Computed values

Within RPBE on r2SCAN+rVV10 geometries, a shorted capacitor of polar (Pca21) Hf0.5Zr0.5O2 (111) between Pt(111) electrodes (6 cation planes thick, ordered alloy, fcc Pt strained to fit the film, abrupt single-domain model, polarization counted from cubic fluorite, with 1/2 H added for each outermost cation at its top interface, polarized toward the top interface) (remark: not checked against measurements; an electrode reconstructed; an electrode reconstructed in the reference capacitor; includes any change in the interface's reconstruction) is found to have an uncorrected ΔE$_H$ vs. stoichiometric interface and H$_2$ (0 K) of 0.15 eV per H added.